ordered Sn<sub>0.25</sub>Ge<sub>0.75</sub> (Cmcm), neutral Ge vacancy defect (next to 2 Ge and 2 Sn), 32-atom cell, Ge-rich by PET-OMat-S (machine-learned potential) => defect formation energy 1.66 eV
MoGaO<sub>4</sub> (I4<sub>1</sub>md), neutral Mo-on-Ga antisite, 36-atom cell, from the pure elements by DFT-HSE06 (remark: doubtful: it includes the strain energy of another functional's geometry) => defect formation energy 0.34 eV